According to transition-state theory on HSE06-D3(BJ)//r²SCAN+rVV10 with a ωB97M-V cluster correction, the reaction Ge-O-H* + GaMe3 → Ge-O-GaMe2* + CH4 (next cycle's ligand exchange; following O-H* + GeCl4 → O-GeCl3* + HCl and then O-GeCl3* + H2O → O-GeCl2(OH)* + HCl and then O-GeCl2(OH)* + H2O → O-GeCl(OH)2* + HCl and then O-GeCl(OH)2* + H2O → O-Ge(OH)3* + HCl; the grafted Ge is bonded to one O of the surface) on α-cristobalite SiO2(101) with a single-silanol surface concentration of 4.9 × 10¹⁴ cm⁻² (simulation cell of area 1.63 nm²) (remark: r2SCAN+rVV10 missed its lab check on barriers) has a log10 of the rate constant (s⁻¹) for reaction from the adsorbed state at 300 °C of 5.4 and a log10 of the rate constant (s⁻¹) for reaction from the adsorbed state at 400 °C of 6.5. At the transition-state theory on HSE06-D3(BJ)//r²SCAN+rVV10 with a ωB97M-V cluster correction level, the etch step (*N)2(*NH)SnF + HF(g) + H2O(g) → (*N)2SnF2···*NH2 + H2O(g) (HF adding across the Sn-N back bond (to *NH), with H2O as the proton's relay; Sn in place of the reacting Si atom) on (0001)-oriented β-Si3N4 covered by NH2 and NH species at respective areal densities of 6.0 and 6.0 per nm² (in-plane cell area of 1.50 nm²) (remark: r2SCAN+rVV10 missed its lab check on barriers; a lower path may exist) shows a log10 of the rate constant in s⁻¹ for reaction from the adsorbed state at 25 °C of -8.4, a log10 of the rate constant in s⁻¹ for reaction from the adsorbed state at 250 °C of 0.3 and a log10 of the rate constant in s⁻¹ for reaction from the adsorbed state at 600 °C of 5.0. According to transition-state theory on rev-vdW-DF2//r²SCAN+rVV10, the reaction O-GaEt2* + H2O → O-GaEt(OH)* + C2H6 (co-reactant's ligand exchange; following O-H* + GaEt3 → O-GaEt2* + C2H6; the grafted Ga is bonded to one O and one OH of the surface) on hydroxylated rutile SnO2(110), with 4.7 terminal OH and 4.7 bridging OH per nm² (1.29 nm² cell) (remark: r2SCAN+rVV10 missed its lab check on barriers; sensitive to the slab's thickness) has a log10 of the rate constant in s⁻¹ from the adsorbed state at 300 °C of 2.2 and a log10 of the rate constant in s⁻¹ from the adsorbed state at 400 °C of 3.7. According to transition-state theory on HSE06-D3(BJ)//r²SCAN+rVV10, the etch step (*Ge)GeH2(OH) + HF(g) + H2O(g) → *GeH + GeH2F(OH)(g) + H2O(g) (HF breaking the last Ge-Ge back bond, with H2O as the proton's relay) on H/Ge(111) at a coverage of one H on every top-layer Ge atom (in-plane cell area of 1.25 nm²) (remark: r2SCAN+rVV10 missed its lab check on barriers; this method's largest rise lies between other states) has a log10 of the rate constant in s⁻¹ for reaction from the adsorbed state at 25 °C of -16.2, a log10 of the rate constant in s⁻¹ for reaction from the adsorbed state at 250 °C of -4.2 and a log10 of the rate constant in s⁻¹ for reaction from the adsorbed state at 600 °C of 2.1. At the transition-state theory on HSE06-D3(BJ)//r²SCAN+rVV10 level, the reaction Si-H* + InCp → Si-In* + CpH (ligand exchange on a hydrogen-ended surface) on Si(100)-2×1 fully terminated by H–Si–Si–H dimers (simulation cell of area 1.18 nm²) (remark: not checked against measurements) shows a log10 of the rate constant (s⁻¹) for reaction from the adsorbed state at 300 °C of 4.0 and a log10 of the rate constant (s⁻¹) for reaction from the adsorbed state at 400 °C of 5.3. According to transition-state theory on HSE06-D3(BJ)//r²SCAN+rVV10, the etch step SOCl2(g) → Cl (on 2 Ga) + SOCl (on 1 Ga and 1 O) (SOCl2 breaking its S-Cl bond) on unpassivated β-Ga2O3 (010) surface (in-plane cell area of 1.37 nm²) (remark: not checked against measurements; the surface is metastable, as it has a lower form) has a log10 of the rate constant in s⁻¹ for reaction from the adsorbed state at 25 °C of 11.4, a log10 of the rate constant in s⁻¹ for reaction from the adsorbed state at 250 °C of 11.8 and a log10 of the rate constant in s⁻¹ for reaction from the adsorbed state at 600 °C of 12.1. According to transition-state theory on r²SCAN+rVV10, the reaction Sn (adatom) + Si (top layer) → Sn (top layer) + Si (adatom) (an adatom's exchange into the top layer) on clean Si(001)-2×1, strained by +1.5% in its plane (2.44 nm² cell) (remark: not checked against measurements; a higher saddle may lie on the way; its electronic state is in doubt) has a log k (base 10, s⁻¹), 400 °C of 4.4, a log k (base 10, s⁻¹), 600 °C of 6.3, a log k (base 10, s⁻¹), 800 °C of 7.5 and a log k (base 10, s⁻¹), 1000 °C of 8.3. According to transition-state theory on rev-vdW-DF2//r²SCAN+rVV10, the reaction Si-H* + AlCl3 → Si-AlCl2* + HCl (ligand exchange on a hydrogen-ended surface) on Si0.5Ge0.5(100)-(2×1) slab whose dimer atoms each carry one H (surface supercell of 1.22 nm²) (remark: not checked against measurements; one random arrangement of the alloy; the products lie above the transition state) has a log10 of the rate constant in s⁻¹ from the adsorbed state at 300 °C of 1.6 and a log10 of the rate constant in s⁻¹ from the adsorbed state at 400 °C of 3.3.